Computed values

Calculations on Ru incorporated on the Ir sublattice in Ca2IrNiO6 (C2/m) (1 out of 4) with r²SCAN yield an energy of substitution of -0.84 eV.
Calculations on Sb incorporated on the S sublattice (4-fold site) in MgS4Ta2 (Imm2) (1 out of 20) with AM05 (remark: doubtful: it includes the strain energy of another functional's geometry) yield an energy of substitution of 2.89 eV.
With r²SCAN, we obtain for Cr incorporated on the Al sublattice in τ-manganese aluminum (1 out of 16) (remark: doubtful) an energy of substitution of 0.72 eV.
With r²SCAN, we obtain for Au incorporated on the Ir sublattice in IrNiV6 (Pm-3) (1 out of 4) an energy of substitution of 2.05 eV.
Calculations on Cl incorporated on the N sublattice in antiperovskite tetracobalt nitride (1 out of 8) with r²SCAN (remark: doubtful: it includes the strain energy of another functional's geometry) yield an energy of substitution of 2.35 eV.
With PET-OMat-S (machine-learned potential), we obtain for Zr substituting for Sc (site 2 of 4) in YSc4InN6 (Pm) (1 in 16) an energy of substitution of -0.21 eV.
With GGA-PBEsol, we obtain for Au incorporated on the Cu sublattice in Al5CuIr4 (P4/mmm) (1 out of 4) an energy of substitution of 0.06 eV.
With SevenNet-0 (machine-learned potential), we obtain for Ag incorporated on the Pd sublattice (site 3 of 3) in In6Pd5 (C2/m) (1 out of 15) an energy of substitution of 1.05 eV.